At the r2SCAN-D4/SMD//B3LYP-D4 level, the Si-O bond-breaking step in wet etching of low-k SiCOH (modeled by the Si(OSiH₃)₂(CH₃)-OSiH₃ cluster) by aqueous H₂F₃⁻ (with 3 extra explicit water molecules and 1 M etchant, via an associative route) (remark: this method missed its lab check) shows a free energy ΔG of the reaction intermediate referenced to infinitely separated reactants (adduct, 25 °C) of 46.9 kJ/mol.